Calculated properties

LiInS2 [Pna21] by r²SCAN -> explicit (electron-phonon) part of the temperature derivative of the energy gap at room temperature -0.78 meV/K, band gap ZPR at fixed lattice parameters -169 meV, explicit electron-phonon contribution to the Eg shift at room temperature (zero-point plus thermal) -331 meV
PtGeSe [No. 29] by r²SCAN -> dE_g/dT at room temperature -0.34 meV/K, zero-point motion correction to the bandgap -51 meV, Eg(300 K) − Eg(static lattice) -123 meV, thermal shift of the energy gap on going from 0 to 300 K -72 meV, average electronic dielectric constant 19.10
CdCN2 [R-3m] by r²SCAN -> explicit (electron-phonon) part of the temperature derivative of the energy gap at room temperature -0.91 meV/K, band gap ZPR at fixed lattice parameters -377 meV, explicit electron-phonon contribution to the Eg shift at room temperature (zero-point plus thermal) -536 meV
AgScSe2 [No. 19] by r²SCAN -> dE_g/dT at room temperature -0.20 meV/K, zero-point motion correction to the bandgap -70 meV, Eg(300 K) − Eg(static lattice) -104 meV, thermal shift of the energy gap on going from 0 to 300 K -34 meV, average electronic dielectric constant 9.60
MgZnSe2 [No. 115] by r²SCAN -> thermal expansion contribution to the band gap temperature coefficient at room temperature -0.09 meV/K, implicit (lattice dilation) part of the zero-point bandgap correction -20 meV, lattice-expansion term of the band-gap renormalisation at room temperature -29 meV
α-strontium metasilicate by r²SCAN -> thermal expansion contribution to the band gap temperature coefficient at room temperature -0.16 meV/K, implicit (lattice dilation) part of the zero-point bandgap correction -33 meV, lattice-expansion term of the band-gap renormalisation at room temperature -65 meV
chalcopyrite CuAlS2 [I-42d] by r²SCAN -> explicit (electron-phonon) part of the temperature derivative of the energy gap at room temperature -0.31 meV/K, band gap ZPR at fixed lattice parameters -97 meV, explicit electron-phonon contribution to the Eg shift at room temperature (zero-point plus thermal) -154 meV
TiSn3O8 [No. 71] by r²SCAN -> explicit (electron-phonon) part of the temperature derivative of the energy gap at room temperature -0.32 meV/K, band gap ZPR at fixed lattice parameters -411 meV, explicit electron-phonon contribution to the Eg shift at room temperature (zero-point plus thermal) -447 meV
HgCd3Se4 [No. 215] by r²SCAN -> thermal expansion contribution to the band gap temperature coefficient at room temperature -0.01 meV/K, implicit (lattice dilation) part of the zero-point bandgap correction -6 meV, lattice-expansion term of the band-gap renormalisation at room temperature -6 meV
chalcopyrite InGaP2 by r²SCAN -> dE_g/dT at room temperature -0.38 meV/K, zero-point motion correction to the bandgap -86 meV, Eg(300 K) − Eg(static lattice) -156 meV, thermal shift of the energy gap on going from 0 to 300 K -70 meV, average electronic dielectric constant 9.60
BaAuSeF [No. 67] by r²SCAN -> dE_g/dT at room temperature -0.22 meV/K, zero-point motion correction to the bandgap -104 meV, Eg(300 K) − Eg(static lattice) -145 meV, thermal shift of the energy gap on going from 0 to 300 K -41 meV, average electronic dielectric constant 5.30
cubic perovskite RbMgF3 [Pm-3m] by r²SCAN -> dE_g/dT at room temperature -1.89 meV/K, zero-point motion correction to the bandgap -825 meV, Eg(300 K) − Eg(static lattice) -1147 meV, thermal shift of the energy gap on going from 0 to 300 K -322 meV, average electronic dielectric constant 2.10
Zn8Se7S [No. 216] by r²SCAN -> dE_g/dT at room temperature -0.41 meV/K, zero-point motion correction to the bandgap -86 meV, Eg(300 K) − Eg(static lattice) -170 meV, thermal shift of the energy gap on going from 0 to 300 K -84 meV, average electronic dielectric constant 6.30
In3AlO6 [R-3] by r²SCAN -> dE_g/dT at room temperature -0.62 meV/K, zero-point motion correction to the bandgap -455 meV, Eg(300 K) − Eg(static lattice) -552 meV, thermal shift of the energy gap on going from 0 to 300 K -97 meV, average electronic dielectric constant 4.00
Ba2AlSbO6 [Fm-3m] by r²SCAN -> dE_g/dT at room temperature -0.75 meV/K, zero-point motion correction to the bandgap -463 meV, Eg(300 K) − Eg(static lattice) -577 meV, thermal shift of the energy gap on going from 0 to 300 K -114 meV, average electronic dielectric constant 4.10
InGa7As8 [No. 216] by r²SCAN -> dE_g/dT at room temperature -0.33 meV/K, zero-point motion correction to the bandgap -57 meV, Eg(300 K) − Eg(static lattice) -122 meV, thermal shift of the energy gap on going from 0 to 300 K -65 meV, average electronic dielectric constant 12.00
YBi(PO4)2 [No. 119] by r²SCAN -> thermal expansion contribution to the band gap temperature coefficient at room temperature -0.08 meV/K, implicit (lattice dilation) part of the zero-point bandgap correction -28 meV, lattice-expansion term of the band-gap renormalisation at room temperature -42 meV
Cu2ZnSiSe4 [Pmn21] by r²SCAN -> dE_g/dT at room temperature -0.26 meV/K, zero-point motion correction to the bandgap -65 meV, Eg(300 K) − Eg(static lattice) -111 meV, thermal shift of the energy gap on going from 0 to 300 K -46 meV, average electronic dielectric constant 8.00
CdIn2Se4 [I-42m] by r²SCAN -> thermal expansion contribution to the band gap temperature coefficient at room temperature -0.01 meV/K, implicit (lattice dilation) part of the zero-point bandgap correction -1 meV, lattice-expansion term of the band-gap renormalisation at room temperature -3 meV
half-Heusler ScNiSb [No. 216] by r²SCAN -> dE_g/dT at room temperature -0.18 meV/K, zero-point motion correction to the bandgap -33 meV, Eg(300 K) − Eg(static lattice) -68 meV, thermal shift of the energy gap on going from 0 to 300 K -35 meV, average electronic dielectric constant 16.60
InGe2TaO8 [I-4m2] by r²SCAN -> dE_g/dT at room temperature -0.89 meV/K, zero-point motion correction to the bandgap -554 meV, Eg(300 K) − Eg(static lattice) -698 meV, thermal shift of the energy gap on going from 0 to 300 K -144 meV, average electronic dielectric constant 4.30
Mg3HgS4 [No. 31] by r²SCAN -> explicit (electron-phonon) part of the temperature derivative of the energy gap at room temperature -0.73 meV/K, band gap ZPR at fixed lattice parameters -181 meV, explicit electron-phonon contribution to the Eg shift at room temperature (zero-point plus thermal) -329 meV
InNbO4 [P2/c] by r²SCAN -> explicit (electron-phonon) part of the temperature derivative of the energy gap at room temperature -0.63 meV/K, band gap ZPR at fixed lattice parameters -469 meV, explicit electron-phonon contribution to the Eg shift at room temperature (zero-point plus thermal) -566 meV
BaPd2S4 [P21/m] by r²SCAN -> dE_g/dT at room temperature -0.42 meV/K, zero-point motion correction to the bandgap -86 meV, Eg(300 K) − Eg(static lattice) -175 meV, thermal shift of the energy gap on going from 0 to 300 K -89 meV, average electronic dielectric constant 9.00